First-principles data

crystal & space group & case & method & remark & ΔE_f [eV] \\
\hline
SrRh₆SiAs₃ & P6̄m2 & neutral As(Rh) defect (12-fold site), 33 atoms per supercell, pure elements as reference & HSE & doubtful: it includes the strain energy of another functional's geometry & 2.55 \\
La4PdAg3 & Pmm2 & neutral La vacancy (next to 6 Ag and 1 Pd), 32-atom cell, from the pure elements & PET-OMat-S (machine-learned potential) & - & 1.82 \\
ordered MgS₀.₅Te₀.₅ & R3m & neutral Sᵢ defect, 64 atoms per supercell, pure elements as reference & GGA-PBEsol & - & 0.23 \\
Y-Cu-Ga compound YCu₄Ga₈ & C2/m & neutral V(Cu) defect, 26 atoms per supercell, pure elements as reference & r²SCAN & - & 0.17 \\